r2SCAN+rVV10 gives Ba2LaYSe4 [P2/m] a Bader partial charge averaged over Ba sites of 1.26 e, a Bader partial charge averaged over La sites of 1.65 e, a Bader partial charge averaged over Y sites of 1.84 e and a Bader partial charge averaged over Se sites of -1.50 e.
r2SCAN meta-GGA gives ScCoSb [P63mc] a largest on-site spin moment (sphere-integrated) of 1.14 μB and an energy of the most stable non-altermagnetic spin configuration with respect to the most stable altermagnetic one of -39 meV per magnetic atom.
r2SCAN meta-GGA predicts that Sc2MgAu2 [P4/mbm, no. 127] has a Bader partial charge averaged over Sc sites of 1.62 e, a Bader partial charge averaged over Mg sites of 1.29 e and a Bader partial charge averaged over Au sites of -2.26 e.
r2SCAN meta-GGA gives ScRhAs [P-62m, no. 189] a rigidity modulus of 66.2 GPa, a tensile modulus of 174 GPa, a Poisson ratio of 0.32, a crystal density of 7.55 g/cm³, a K of 158 GPa and an AU of 0.12.
r2SCAN meta-GGA gives Nb4V2Ge3C3 [C2/c, no. 15] an E_form of -0.56 eV/atom.
r2SCAN+rVV10 gives Tl4CrPu3S8 [R-3m, no. 166] an on-site magnetic moment m_Cr of 3.04 μB and an on-site magnetic moment m_Pu of 4.67 μB.
r2SCAN meta-GGA gives RuIr3Si2 [Pmc21] a perceptual lightness L* of 78, a CIE 1976 a* coordinate of 0.00, a CIELAB b* (+ yellow, − blue) of 1 and a chroma (C*ab) of 1.
r2SCAN meta-GGA predicts that Ti3RhP2 [P-4m2, no. 115] has an avg. Im ε_inter for λ from 800 to 2500 nm of 44.